DFT results

| Formula | Symmetry | Method | Result |
|---|---|---|---|
| PtPdAgIn | Pmmm | PET-OMAD-S (machine-learned potential) | VRH shear modulus G 53.83 GPa; Hill Young's modulus E_H 144.9 GPa; ν_H 0.346; speed of sound (longitudinal, polycrystalline) 4.130 km s⁻¹; S-wave velocity of the polycrystalline material 2.003 km s⁻¹; θ_D from elastic constants 264.8 K |
| Ca₂ScCu₄Ge₃ | P-4m2, no. 115 | SCAN | computed E_g 0.0 eV |
| CuMn₂InS₄ | I-42m, no. 121 | r2SCAN | maximum local spin moment 4.248 μB |
| Ca3MgGe4O12 | Pm | r2SCAN | harmonic average of the effective mass of holes over crystal directions 2.566 mₑ |